First-principles data

[r2SCAN] trigonal AlBP2 (space group P3m1), -1% uniaxial strain along [11-20]: calculated energy gap = 0.62 eV
[HSE06] InScAl2Sb4 (space group I-4): calculated lowest direct band-gap energy E_dir = 1.663 eV, hole conductivity effective mass (directional harmonic mean) = 0.433 m_e
[PET-MAD-S 1.6 (machine-learned potential)] rhombohedral InBiTe2 (space group R-3m) (remark: without LO-TO splitting): highest Γ-point phonon frequency = 106 cm-1
[HSE06] rhombohedral ordered Ga0.4Sc0.4Al0.2N (space group R3m), at 6 GPa: calculated lowest direct band-gap energy E_dir = 2.550 eV
[LDA (VWN)] VRuPtAu (space group Pmmm), +3% biaxial strain in the (100) plane: density of states within about 0.2 eV of the Fermi energy = 1.043 states/eV per atom, average Fermi velocity = 2.527 10⁵ m/s, spin polarisation near the Fermi level = 46.20 %, largest local magnetic moment (spin contribution) = 0.722 μB
[HSE06] tetragonal VRhGa (space group I4mm): formation energy = -0.56 eV/atom
[r2SCAN] BeCdZn2Te4 (space group R3m): effective mass of electrons = 0.13 m_e
[HSE06] tetragonal CdIn2S4 (cadmium indium sulfide) (space group I-42m), on the lattice of CdIn2Se4: calculated lowest direct band-gap energy E_dir = 2.193 eV; vs lab value: unstrained CdIn2S4 (Fd-3m): smallest direct gap = 2.5 eV (300 K, reflectivity)
[PBEsol] trigonal LaSn2 (space group P-3m1): ρ = 7.176 g/cm³, mean nearest-neighbour distance = 3.043 angstrom, unit-cell parameter a = 4.891 angstrom, cell length c = 4.204 angstrom, average distance from the La site to its 6 nearest neighbors = 3.338 angstrom
[HSE06] cubic Ba2LuPO6 (space group Fm-3m), on the lattice of Ba2LuSbO6: calculated energy gap = 4.42 eV
[PET-MAD-S 1.6 (machine-learned potential)] monoclinic Ag2CdSiS3Te (space group Cm): lowest zone-centre optic mode frequency (negative when imaginary) = 40.59 cm-1
[SevenNet-l3i5 (machine-learned potential)] CuIn3N2S2 (space group P-4m2): G_VRH = 32.77 GPa, aggregate Young's modulus Y (VRH) = 88.07 GPa, elastic stiffness coefficient c11 = 148.2 GPa, elastic stiffness coefficient c12 = 54.12 GPa, elastic stiffness coefficient c13 = 80.49 GPa, elastic stiffness coefficient c33 = 118.3 GPa
[PET-OMat-S (machine-learned potential)] orthorhombic ordered Ga0.4Al0.6P0.6As0.4 (space group Imm2): G_VRH = 44.11 GPa, aggregate Young's modulus Y (VRH) = 110.1 GPa, Poisson's ratio (Hill) = 0.247, Vickers hardness (empirical model) = 6.661 GPa, longitudinal wave velocity of the polycrystalline aggregate = 6.118 km s⁻¹, polycrystalline shear wave velocity = 3.544 km s⁻¹
[HISS] monoclinic Ge2PtSe5S (space group Cm): calculated energy gap = 1.15 eV
[HSE06+D3] monoclinic ordered HgBr1.5I0.5 (space group Cm), at 2 GPa: calculated energy gap = 2.52 eV
[HSE06] tetragonal Nb4Mn (space group I4/m), +2% biaxial strain in the (001) plane: calculated energy gap = 0.00 eV
[HSE06] orthorhombic Ta2ZnAl (space group Amm2): formation energy = -0.17 eV/atom
[PBEsol] Fr2AgScBr2Cl4 (space group I4/mmm): hole conductivity effective mass (directional harmonic mean) = 0.714 m_e, G_VRH = 10.70 GPa, aggregate Young's modulus Y (VRH) = 28.52 GPa, elastic stiffness coefficient c11 = 43.14 GPa, elastic stiffness coefficient c12 = 14.97 GPa
[PBEsol] Ga5N2AsSb2 (space group R3m): elastic stiffness coefficient c33 = 148.4 GPa, elastic stiffness coefficient c44 = 26.41 GPa, Poisson's ratio (Hill) = 0.370, longitudinal wave velocity of the polycrystalline aggregate = 4.073 km s⁻¹, polycrystalline shear wave velocity = 1.851 km s⁻¹, θD^el = 229.0 K
[HSE06] orthorhombic TiTaSi2 (space group Pmc21): calculated energy gap = 0.00 eV
[PBEsol+SOC] tetragonal CoAlCu (space group I4mm): density of states within about 0.2 eV of the Fermi energy = 0.501 states/eV per atom
[HISS+SOC] SrPbMgO2ICl (space group Cm), on the lattice of SrPbCdO2ICl: calculated lowest direct band-gap energy E_dir = 4.045 eV
[rVV10] monoclinic ordered In0.5Al0.25Ga0.25S0.25Se0.75 (space group Cm): formation energy = -0.61 eV/atom
[HSE06] tetragonal CaZn2WAs4 (space group I-42m): volume = 25.7 Å³ per atom